[GGA-PBEsol] CoAgAu5 (R3m), spins alternating (0001) planes: volumetric mass density = 16.91 g cm⁻³, average nearest-neighbour interatomic distance = 2.758 Å
[r2SCAN meta-GGA] Hf2Zr2Pt3Au (Amm2): volumetric mass density = 14.38 g cm⁻³, average nearest-neighbour interatomic distance = 2.746 Å
[r2SCAN meta-GGA] TaVIr2 (I4mm, tetragonal): volumetric mass density = 17.24 g cm⁻³, average nearest-neighbour interatomic distance = 2.692 Å, lattice parameter along the a axis = 5.635 Å, length of lattice vector c = 14.96 Å
[GGA-PBEsol] InC4O2F2 (P-1, triclinic): volumetric mass density = 3.258 g cm⁻³, average nearest-neighbour interatomic distance = 1.459 Å, lattice parameter along the a axis = 3.457 Å, unit-cell parameter b = 7.109 Å, length of lattice vector c = 10.24 Å, average of the 10 shortest interatomic distances from the In site = 2.991 Å
[r2SCAN meta-GGA] LaP2 (Fm-3m, cubic): volumetric mass density = 4.176 g cm⁻³, average nearest-neighbour interatomic distance = 2.960 Å, lattice parameter along the a axis = 6.836 Å, average of the 4 shortest interatomic distances from the P site = 2.960 Å; vs experiment: LaP2 (high-temperature LaAs2 type, Cc): density = 4.86 g/cm³ (single crystal)
[r2SCAN meta-GGA] Ba2Zn2Pb (C2/c, monoclinic): volumetric mass density = 6.406 g cm⁻³, average nearest-neighbour interatomic distance = 2.999 Å, lattice parameter along the a axis = 11.00 Å, unit-cell parameter b = 6.524 Å, length of lattice vector c = 9.158 Å, conventional unit-cell parameter β = 104.8 °
[r2SCAN meta-GGA] Mg8SSe7 (P3m1, trigonal): volumetric mass density = 3.145 g cm⁻³, average nearest-neighbour interatomic distance = 2.544 Å, lattice parameter along the a axis = 4.191 Å, length of lattice vector c = 27.05 Å, average of the 4 shortest interatomic distances from the Mg site = 2.557 Å
[r2SCAN meta-GGA] Mo2AuSe4 (Fd-3m) (remark: not the ground state): volumetric mass density = 7.227 g cm⁻³, average nearest-neighbour interatomic distance = 2.574 Å, lattice parameter along the a axis = 10.90 Å, average of the 6 shortest interatomic distances from the Mo site = 2.617 Å